First-principles data

Calculations on the reaction Si-Si + H2 → Si-H + H-Si of one molecule with one Si-Si bond in amorphous H12Si108 (a-Si:H, 10 at.% H) (at one 2.44 Å bond picked as typical, with the attacked Si bonded to 4 Si, and the leaving Si to 4 Si at angles of 99°, 107° and 132° to the bond) with r2SCAN on r2SCAN+rVV10 geometries (remark: barely checked against measurements; a learned potential made the glass; other bonds change too; some cells of the glass have a lower form; probably about 0.2 eV too low, to judge by coupled cluster on molecules; the highest of 4 saddles) yield a transition state energy ETS (referenced to the free gas and pristine glass) of 2.46 eV.
With HSE06-D3(BJ)//r2SCAN+rVV10, we obtain for the reaction MoOF4 → MoOF3* + F* at a full inhibitor layer of acetic acid (bound by AcOH + NH2* → C2H3O2* + NH3; 4.3 per nm²) on a-Si3N4 slab terminated by NH2 (4.3 nm⁻²) and NH (4.3 nm⁻²) (1.16 nm² cell) (remark: not checked against measurements; from a constrained structure, not a true saddle; its edge-sharing tetrahedra may be unusually reactive; one patch of a glass that a learned potential made; the slab has a lower form; the true top may be higher) an energy of the transition state with respect to the separated reactants of -0.02 eV, a reaction barrier from the adsorbed state of 1.20 eV and an ETS(inhibited) − ETS(uninhibited), each at its best site of 0.39 eV.
Calculations on the reaction [CH2O]* + Mo(NtBu)2(NMe2)2 → NMe2* + [CH2O]Mo(NtBu)2(NMe2)* (Mo(NtBu)2(NMe2)2 = bis(tert-butylimido)bis(dimethylamido)molybdenum) at a full inhibitor layer of trimethoxy(propyl)silane (bound by Si(nPr)(OMe)3 → SiC5H13O2* + CH2O* + ½ H2; 2.0 per nm²), less one molecule per cell, on Mo (110), bare (1.54 nm² cell) with rev-vdW-DF2//r2SCAN+rVV10 (remark: not checked against measurements) yield an energy of the transition state with respect to the separated reactants of 0.07 eV, a reaction barrier from the adsorbed state of 1.12 eV and an energy of the adsorbed products relative to the separated reactants of -0.88 eV.
With rev-vdW-DF2//r2SCAN+rVV10, we obtain for the reaction Hf(NMe2)4 → C8H23HfN4* + H* (by C-H scission; Hf(NMe2)4 = tetrakis(dimethylamido)hafnium) at a full inhibitor layer of hexanethiol (bound by HexSH → C6H13S* + ½ H2; 6.1 per nm²), less one molecule per cell, on bare W(110) (1.48 nm² cell) (remark: not checked against measurements; from a constrained structure, not a true saddle; the inhibitors move aside, over an unknown barrier; the reference layer relaxed to a lower form) an energy of the transition state with respect to the separated reactants of 5.62 eV, a reaction barrier from the adsorbed state of 6.30 eV and an ETS(inhibited) − ETS(uninhibited), each at its best site of 8.66 eV.
Calculations on the ligand transfer F* + AlCl(CH3)2 → Cl* + AlF(CH3)2, which hands Cl to a top Hf atom (originally bonded to 6 F) on HfF4 in the amorphous phase (1.39 nm² cell) with RPBE//r2SCAN+rVV10 (remark: r2SCAN+rVV10 missed its lab check on barriers; a barrierless path may exist; a lower path may exist; much of the barrier may be the way back from a partly reacted state; one site of one small amorphous model) yield an ETS − E_separated reactants of 0.23 eV and a reverse barrier from the adsorbed products of 0.47 eV.
With rev-vdW-DF2//r2SCAN+rVV10, we obtain for the reaction Ru(EtCp)2 → C14H17Ru* + H* (by C-H scission; Ru(EtCp)2 = bis(ethylcyclopentadienyl)ruthenium) at a full inhibitor layer of iodoethane (bound by EtI → C2H5* + I*; 2.7 per nm²) on Cu (111), bare (1.48 nm² cell) (remark: not checked against measurements) an energy of the transition state with respect to the separated reactants of 1.28 eV, a reaction barrier from the adsorbed state of 1.93 eV, an ETS(inhibited) − ETS(uninhibited), each at its best site of 0.94 eV and an energy of the adsorbed products relative to the separated reactants of 0.98 eV.
Calculations on the reaction Si-O + HBr → Si-Br + H-O of one molecule with one Si-O bond in Si22C22O33H66 model of organosilicate glass (SiCOH) with a methyl-to-silicon ratio of 1 (at one 1.63 Å bond picked as typical, with the attacked Si bonded to 3 O and 1 C, and the leaving O to 2 Si at an angle of 130° to the bond) with rev-vdW-DF2 on r2SCAN+rVV10 geometries (remark: barely checked against measurements; the glass is a bond-switching model; probably about 0.2 eV too low, to judge by coupled cluster on molecules) yield a transition state energy ETS (referenced to the free gas and pristine glass) of 1.14 eV and a transition-state energy above the molecule's lowest state beside the bond of 1.39 eV.
Calculations on the reaction Hf(NMe2)4 → C8H23HfN4* + H* (by C-H scission; Hf(NMe2)4 = tetrakis(dimethylamido)hafnium) at a full inhibitor layer of butylamine (bound by BuNH2 → C4H10N* + ½ H2; 2.5 per nm²), less one molecule per cell, on Ru (0001), bare (1.57 nm² cell) with rev-vdW-DF2//r2SCAN+rVV10 (remark: not checked against measurements) yield an energy of the transition state with respect to the separated reactants of -0.94 eV, a reaction barrier from the adsorbed state of 0.36 eV, an ETS(inhibited) − ETS(uninhibited), each at its best site of 1.89 eV and an energy of the adsorbed products relative to the separated reactants of -1.90 eV.